{"formula": "amorphous InZnO_x (In/Zn = 1/2)", "case": "O atom (bonded to 1 In and 3 Zn at 1.93 to 2.27 Å), defect-free, quenched sample 2", "xc": "HSE06 on r2SCAN geometries", "remark": "such values missed their lab check; a learned potential made the glass", "quadrupole coupling C_Q of ¹⁷O [MHz]": 2.32}
{"formula": "a-InGaZnO4", "case": "O atom (bonded to 2 In and 1 Ga; 3.61 Å from the defect) at an O vacancy (charge 0; the missing O was bonded to 3 In; nearest metals In at 1.7 Å, In at 1.8 Å, In at 2.1 Å, Zn at 3.1 Å and In at 3.2 Å)", "xc": "r²SCAN", "remark": "such values missed their lab check; a learned potential made the glass", "quadrupole coupling C_Q of ¹⁷O [MHz]": 2.67, "field-gradient asymmetry η": 0.76}